1. Rb2TiF5 (No. 71), (010) slab, 9.5 Å thick: r2SCAN+D3(BJ)-ATM magnetic moment 0.12 μB per atom
2. Sc2Zr3N4 (No. 164), (10-10) slab, 8.3 Å thick: HISS (remark: doubtful: it includes the strain energy of another functional's geometry) surface energy 2.67 J/m²
3. Mg2BiPO6 (Cmcm), Se substituting for O (4-fold site), 1 in 24: HSE06 calculated widest gap near the Fermi level 3.882 eV, calculated gap between filled and empty levels 3.882 eV
4. Ga2Te2BrI (No. 8), I_{Br}^0, supercell size: 36 atoms: HSE06+D3(BJ) calculated widest gap near the Fermi level 1.752 eV, calculated gap between filled and empty levels 1.752 eV
5. LaYAl2 (P4/mmm), In substituting for Al, 1 in 16: r2SCAN+SOC substitution energy -0.34 eV
6. Ir3Pt (No. 166), (11-20) slab, 4.1 Å thick: r2SCAN+rVV10 work function 4.97 eV
7. CaZrP2 (No. 160), (11-20) slab, 3.8 Å thick: HSE06 calculated band gap 1.31 eV
8. Sc5ZrIn4 (No. 123), (110) slab, 9.3 Å thick: HSE12s work function 3.72 eV
9. InGaTe3 (P21/c), (001) surface, 5.5 Å film: r²SCAN surface energy 0.16 J/m²
10. AgInBi (F-43m), neutral Ag vacancy, 24-atom cell, from the pure elements: MS-B86bl formation energy 0.19 eV
11. NiRhF6 (No. 149): r²SCAN formation energy -1.92 eV per atom
12. Tl3Cd2I7 (No. 55), (010) slab, 22.1 Å thick: LDA calculated smallest direct gap 1.724 eV
13. InGaN2 (Pmc21), (100) surface, 8.3 Å film: r2SCAN+SOC (remark: doubtful: it includes the strain energy of another functional's geometry) surface energy 1.64 J/m²
14. K2NaCoN6O12 (Fm-3), neutral H interstitial, 44-atom cell, from the pure elements: SCAN+rVV10 (remark: doubtful: it includes the strain energy of another functional's geometry) formation energy 0.40 eV
15. ZrTiPt2Si2 (P-4m2), Ga substituting for Si (site 2 of 2), 1 in 8: DD-r2SCANH calculated widest gap near the Fermi level 1.291 eV, calculated gap between filled and empty levels 0.000 eV
16. TaMoN (No. 129), Ca_{Ta}, site fraction 1/8: r2SCAN+rVV10 density of states within about 0.4 eV of the Fermi level 0.252 states/eV per atom